Simulation summary

Crystal & Case & Method & Remark & Result \\
\hline
(CH3)2NNH2(a) → N(CH3)2(a) + NH2(a), HfN(100), Hf/N termination & - & r²SCAN+rVV10//rev-vdW-DF2 & not checked against measurements; the program warned about an electronic state & ΔE_rxn (species adsorbed separately) -2.87 eV \\
CHCHCHCHCH(a) → CHCHCH(a) + C2H2(a), NiSi(111), Ni/Si termination & - & optB88-vdW//rev-vdW-DF2 & not checked against measurements & ΔE_rxn (species adsorbed separately) -0.62 eV \\
dissociation of adsorbed AlH(CH3)2Cl into adsorbed AlH(CH3)2 and Cl on the Al/Rh-terminated RhAl(110) surface & - & r²SCAN+rVV10//rev-vdW-DF2 & this method puts whole depositions too far uphill; a bond is so stretched that an adsorbate may be little more than its pieces & ΔE_rxn (species adsorbed separately) 0.08 eV \\
reaction MoCp(CO)2(NO)* + H* → Mo(CO)2(NO)* + CpH* on Mo(321) & - & rev-vdW-DF2 & this method puts whole depositions too far uphill & ΔE_rxn (species adsorbed separately) 0.30 eV \\
borosilicate glass with four B to 15 Si (modelled as Si30B8O72) & reaction B-O + HF → B-F + H-O of one molecule with one B-O bond, at one 1.36 Å bond picked as typical, with the attacked B bonded to 3 O, and the leaving O to 1 B and 1 Si at an angle of 145° to the bond & PBE0-D3(BJ) on r²SCAN+rVV10 geometries & the same calculation in r2SCAN+rVV10 missed its lab check on reaction energies; the glass is a bond-switching model; the attacked bond doesn't fully break & ΔrE relative to the infinitely separated molecule and glass, negative if exoergic -0.02 eV \\
the reaction Ru(cyclo[C(CH2CH2)CHCHCHCH])(dmpd)* → Ru(dmpd)* + cyclo[C(CH2CH2)CHCHCHCH]* on Ru(10-11) & dmpd: 2,4-dimethylpentadienyl & RPBE//rev-vdW-DF2 & this method puts whole depositions too far uphill & ΔE_rxn (species adsorbed separately) -0.28 eV \\
amorphous InGaZnO4 with 6.9 OH per nm² & etch step *Ga + *OH + HF(g) + HF(g) → *Ga-F + HF(g) + H2O(g) (HF turning OH into H2O, with a second HF as the proton's relay, with its F going to Ga), 1.16 nm² cell & RPBE//r²SCAN+rVV10 & not checked against measurements; one patch of a glass that a learned potential made; the product is barely a minimum; the surface is metastable, as it has a lower form & ΔE_rxn (separated reactants → adsorbed products, before desorption) -0.85 eV; desorption energy (E_des) of both product molecules 0.32 eV \\
reaction Ta(N(CH3)2)5(NH)* → Ta(N(CH3)2)4(NH)* + N(CH3)2* on N-terminated ε-TaN(10-11) & - & RPBE//rev-vdW-DF2 & this method puts whole depositions too far uphill & ΔE_rxn (species adsorbed separately) -3.06 eV \\